DFT results

Task: estimate the transition-state theory on HSE06-D3(BJ)//r2SCAN+rVV10 with a ωB97M-V cluster correction result for the etch step (*O)3Si(OH) + HCOOH(g) → (*O)2Si(OCHO)(OH) + *OH (HCOOH breaking the Si-O back bond) on α-cristobalite SiO2(101) with 4.9 single silanols per nm² (1.63 nm² cell) (remark: r2SCAN+rVV10 missed its lab check on barriers).
Answer: common logarithm of the rate in s⁻¹ per empty site for crossing the barrier from the gas at 1 Torr and 250 °C -8.4, common logarithm of the rate in s⁻¹ per empty site for crossing the barrier from the gas at 1 Torr and 600 °C -4.8, base-10 logarithm of the first-order rate constant in s⁻¹ for reaction of the adsorbed reactant at 25 °C -15.5, base-10 logarithm of the first-order rate constant in s⁻¹ for reaction of the adsorbed reactant at 250 °C -3.7 and base-10 logarithm of the first-order rate constant in s⁻¹ for reaction of the adsorbed reactant at 600 °C 2.6